Calculated properties

Cu2CdSnSSe3 in Cm
functional: HSE06
hole mass (harmonic mean over directions): 0.250 m_e

ordered PbS0.2Se0.8 in I4/mmm
functional: SCAN
hole mass (harmonic mean over directions): 0.128 m_e

Cs2SeF2BrCl3 in Fmm2
functional: r2SCAN
remark: doubtful
hole mass (harmonic mean over directions): 1.941 m_e

ordered Mg0.5Hg0.5Te0.75Se0.25 in Fmm2
functional: r2SCAN
hole mass (harmonic mean over directions): 0.239 m_e
highest zone-centre vibration of the computed cell: 270.6 cm⁻¹
energy of mixing from MgHgTe2 and MgHgSe2 in the P-4m2 structure: 6.071 meV/atom

Ga4AlAs4N in P1
functional: r2SCAN
hole mass (harmonic mean over directions): 0.188 m_e
highest zone-centre vibration of the computed cell: 615.5 cm⁻¹
energy of mixing from Ga4AlN5 and Ga4AlAs5 in the I-4 structure: 95.08 meV/atom

In2Al5As7 in I-4m2
functional: r2SCAN
hole mass (harmonic mean over directions): 0.238 m_e

Li4NCl in R-3m, +1% biaxial strain parallel to (0001), zero out-of-plane strain
functional: GLLB-SC
remark: doubtful
hole mass (harmonic mean over directions): 1.134 m_e

Li3AlP2 in Ibam
functional: PBEsol
hole mass (harmonic mean over directions): 0.437 m_e
shear modulus (Hill average): 23.56 GPa
Young's modulus (Hill average): 59.60 GPa
Poisson's ratio (Hill average): 0.265
longitudinal speed of sound in a polycrystal: 6.221 km/s

BeAgVO4 in I-4
functional: PBEsol
remark: doubtful
hole mass (harmonic mean over directions): 2.332 m_e

Ag2ScF5 in Immm
functional: LDA
hole mass (harmonic mean over directions): 2.732 m_e

KTl3Br4 in Pm-3m
functional: PBEsol
hole mass (harmonic mean over directions): 0.351 m_e
shear modulus (Hill average): 7.53 GPa
Young's modulus (Hill average): 20.04 GPa
highest zone-centre vibration of the computed cell: 115.8 cm⁻¹
energy of mixing from KBr and TlBr in the Fm-3m structure: -4.981 meV/atom
Poisson's ratio (Hill average): 0.331

BaZrPb2O6 in P4mm
functional: mBJ
remark: doubtful
hole mass (harmonic mean over directions): 0.692 m_e